Calculated properties

Q: What does r²SCAN on r²SCAN+rVV10 geometries give for a surface Hf atom (bonded to 6 O, and to O of the adsorbate; 1.6 Å below the adsorbate-free surface's top heavy atom; one of 2 alike) beside intact adsorbed Si(OEt)4 on hydroxylated monoclinic HfO2(-111), with 2.3 terminal OH and 2.3 bridging OH per nm² (coverage 0.76 per nm²)?
A: The Bader charge of Hf (ground state) is 2.66 e, the Bader charge of Hf (with the core hole, counting its charge) is 2.81 e and the range of the initial-state Hf 4f7/2 shifts over the like atoms (highest less lowest) is 0.13 eV.